First-principles data

We ran r²SCAN on PBEsol geometries on a random distribution of Cu on the Co sublattice of cobalt disilicide (space group No. 225) (defect-to-lattice-site ratio 2.9:100, corresponding to 9% of the cobalt positions) and found that its N(EF) is 0.27 states/(eV atom). We ran HSE06 ΔSCF on r²SCAN+rVV10 geometries on a surface O atom (bonded to H and 3 In; 0.9 Å below the adsorbate-free surface's top heavy atom) beside reacted hexafluoroacetylacetone (enol) (split into C5HF6O2 (on In) and H (on O)) on fluorinated bixbyite In2O3(111) slab with 3.4 bridge-site F atoms per nm² of surface (adsorption density 0.56 nm⁻²) (remark: its lab check passed, but had no case like this; other products may be lower) and found that its O 1s BE (vs. E_vac of the adsorbate-free surface, one-point calibration to experiment) is 537.83 eV and its ΔEB(O 1s) relative to the substrate line is 2.46 eV. We ran r²SCAN on a Ga atom (neighbours O at 1.86, 1.86, 1.87 and 1.90 Å; nearest metal Zn at 2.76 Å; 1.98 Å from the defect) at an O vacancy (charge +2; the missing O was bonded to 2 Ga and 1 Zn; nearest metals Ga at 2.0 Å, Zn at 2.5 Å, Zn at 3.1 Å, Ga at 3.2 Å and Zn at 3.4 Å) in In-Ga-Zn oxide (amorphous, 1:3:6 metal atomic ratio) (remark: such values missed their lab check; a learned potential made the glass; includes a lasting rearrangement of the glass) and found that its ⁷¹Ga quadrupolar coupling constant C_Q is 28.9 MHz and its asymmetry parameter of the nuclear quadrupole interaction is 0.34. When the aqueous conversion of [Mn(C2H3O2)(OH)(H2O)4] (distorted octahedral, sextet, ligand bound by 1 carboxyl O) to [Mn(C2H3O2)(OH)(H2O)3] (octahedral, sextet, ligand bound by 2 carboxyl O) (balanced by liquid water; ligand, in any protonation state: acetate) is calculated with ωB97M-V/SMD//B3LYP-D4 with no outer waters (remark: not checked against measurements), the ΔG° at 25 °C is -14.6 kJ mol⁻¹.